Computed values

crystal	case	method	remark	result
aqueous H2O2 etch step on an oxidized Ge nitride surface (cluster GeF3-NHGe(OH)3, Ge-N bond broken, O-O bond kept)	3 additional explicit water molecules, 1 M etchant, associative mechanism	r2SCAN-D4/SMD//B3LYP-D4	this method missed its lab check; in ωB97M-V/SMD it lies below a neighboring minimum, so is no barrier from that side	Gibbs energy of the second transition state relative to the separated reactants (H transfer, 25 °C) -19.1 kJ/mol; Gibbs energy of the fifth transition state relative to the separated reactants (H transfer, 25 °C) -71.5 kJ/mol
the aqueous cleavage of the Si-O bond of SiH2(SiH3)-OH (a cluster model of silicon) by F⁻	3 further explicit waters, etchant at 1 mol/L, associative path	DLPNO-CCSD(T)/CBS//B3LYP-D4 plus ωB97M-V/SMD solvation	this method missed its lab check; no saddle was found, so a constrained structure stands in for it; in ωB97M-V/SMD it lies below a neighboring minimum, so is no barrier from that side	Gibbs energy of the second transition state relative to the separated reactants (Si-O breaks and H transfer, 25 °C) 83.8 kJ/mol
OH⁻ attack on a SiH2(GeH3)-GeH3 cluster representing SiGe with Si–Ge bond rupture in aqueous medium	4 additional explicit water molecules, 1 M etchant, associative mechanism	ωB97M-V/SMD//B3LYP-D4	this method missed its lab check; no saddle was found, so a constrained structure stands in for it	Gibbs energy of the second transition state relative to the separated reactants (Si-Ge breaks, 25 °C) 29.8 kJ/mol
aqueous cleavage of the Si-Sb bond of Si(OH)3-SbH2 (a cluster model of antimony-doped silicon) by F⁻	3 additional explicit water molecules, 1 M etchant, associative mechanism	ωB97M-V/SMD//B3LYP-D4	this method missed its lab check; no saddle was found, so a constrained structure stands in for it	Gibbs energy of the second transition state relative to the separated reactants (Si-Sb breaks, 25 °C) 16.6 kJ/mol
OH⁻ attack on a Si(GeH3)(OH)2-GeH3 cluster representing SiGe with Si–Ge bond rupture in aqueous medium	4 additional explicit water molecules, 1 M etchant, associative mechanism	PBE0-D3(BJ)/SMD//B3LYP-D4	this method missed its lab check; in ωB97M-V/SMD it lies below a neighboring minimum, so is no barrier from that side	Gibbs energy of the second transition state relative to the separated reactants (Si-Ge breaks, 25 °C) 8.6 kJ/mol
breaking of the Si-O bond in Si(OH)3-OH with HF2⁻ as the aqueous etching species	4 additional explicit water molecules, 1 M etchant, associative mechanism	DLPNO-CCSD(T)/CBS//B3LYP-D4 plus ωB97M-V/SMD solvation	this method missed its lab check; in ωB97M-V/SMD it lies below a neighboring minimum, so is no barrier from that side	Gibbs energy of the second transition state relative to the separated reactants (H transfer, 25 °C) 30.9 kJ/mol
the aqueous cleavage of the Si-O bond of SiF3-OGa(OH)2(H2O) (a cluster model of a silicate of Ga) by acid hydrolysis with H3O⁺	3 further explicit waters, etchant at 1 mol/L, associative path	PBE0-D3(BJ)/SMD//B3LYP-D4	this method missed its lab check; in ωB97M-V/SMD it lies below a neighboring minimum, so is no barrier from that side; includes the metal's uptake of water; the metal may hold too few waters; forms with a further bridge, which can be much lower, were left out	Gibbs energy of the second transition state relative to the separated reactants (H transfer, 25 °C) 13.7 kJ/mol
wet-etch step in which aqueous H2O2 breaks the Y-O bond of the Y2O3 cluster model YF2(H2O)-OY(OH)2(H2O) while keeping its own O-O bond	microsolvated by 3 extra waters, 1 mol/L etchant, metal binds the entering ligand first	ωB97M-V/C-PCM//B3LYP-D4	this method missed its lab check; in ωB97M-V/SMD it lies below a neighboring minimum, so is no barrier from that side; includes the metal's uptake of water; the metal may hold too few waters; forms with a further bridge, which can be much lower, were left out	Gibbs energy of the second transition state relative to the separated reactants (H transfer, 25 °C) -134.4 kJ/mol; Gibbs energy of the third transition state relative to the separated reactants (H transfer, 25 °C) -150.5 kJ/mol
Si-N bond breaking by acid hydrolysis (H3O⁺ in water, Si3N4 cluster model Si(NHSiH3)(OH)2-NHSiH3)	3 additional explicit water molecules, 1 M etchant, associative mechanism	r2SCAN-D4/SMD//B3LYP-D4	this method missed its lab check; in ωB97M-V/SMD it lies below a neighboring minimum, so is no barrier from that side	Gibbs energy of the second transition state relative to the separated reactants (H transfer, 25 °C) 23.4 kJ/mol
aqueous Ga–As oxidation reaction between Br2 and the GaCl2(H2O)–AsH2 molecular cluster model of GaAs	3 extra explicit H2O, [etchant] = 1 M, multistep oxidation pathway	r2SCAN-D4/SMD//B3LYP-D4	this method missed its lab check; in ωB97M-V/SMD it lies below a neighboring minimum, so is no barrier from that side; includes the metal's uptake of water; the metal may hold too few waters	Gibbs energy of the second transition state relative to the separated reactants (Ga-As breaks, 25 °C) -160.6 kJ/mol